Simulation summary

We ran PBEsol on the (130) surface of Y4CdS2 (Cmcm) and found that its surface formation energy is 0.92 J m-2.

When Ca3UO6 (P21/c) is calculated with r²SCAN, the crystallographic density Dx is 5.34 g/cc, the energy relative to the most stable decomposition products is 25 meV/atom and the cohesive energy is 6.27 eV per atom.

We ran r²SCAN on Hf3Co8In (P3m1) and found that its maximum local magnetic moment is 1.72 Bohr magnetons, its saturation magnetization is 0.75 T, its magnitude of the spin polarisation of the Fermi-level density of states is 59 % and its FM stabilisation energy against the most favourable competing order is 7 meV per magnetic atom.

We ran r²SCAN on Gd2CoAl4Ge2 (I4/mmm) and found that its magnetic moment per atom is 0.00 μB/atom.

We ran r²SCAN on CaPdZn (Pnma) and found that its bulk modulus B is 72 GPa.

When TcCo₅Ga₂ (I4/mmm) is calculated with r²SCAN, the elongation of the equilibrium crystal habit is 1.032, the degree of flatness of the equilibrium particle shape is 1, the percentage area of the main crystallographic form in the equilibrium habit is 40 %, the area-weighted mean surface energy from the Wulff construction is 1.98 J m-2, the formation energy of a 5 nm nanoparticle is 0.170 eV per atom and the Wadell sphericity of the Wulff polyhedron is 0.93.

We ran r2SCAN+rVV10 on In8Te3Se16S (I4/m) and found that its bulk modulus B is 26 GPa.

We ran r2SCAN+rVV10 on the (101) surface of NaLiBi (Pmmn) and found that its surface formation energy is 0.43 J m-2.

When In2Se2S (Cc) is calculated with r²SCAN, the shear elastic modulus is 13 GPa and the elastic modulus is 34 GPa.

We ran r²SCAN on interstitial C in Sc2AsS (R-3m) and found that its binding energy of an extra carbon atom to the host lattice is -2.91 eV, its lattice volume expansion due to a single carbon interstitial is 12.6 Å³ and its net cell magnetic moment change ΔM for one added C atom is 0.00 Bohr magnetons.

When Ga₂SbP (I-42d) is calculated with r2SCAN+rVV10, the crystallographic density Dx is 5.08 g/cc, the energy relative to the most stable decomposition products is 34 meV/atom and the cohesive energy is 3.43 eV per atom.

When the neutral Sc vacancy in YScSe₂ (R-3m) is calculated with r2SCAN+rVV10, the change in total supercell magnetisation on introducing a vacancy is 0.00 Bohr magnetons.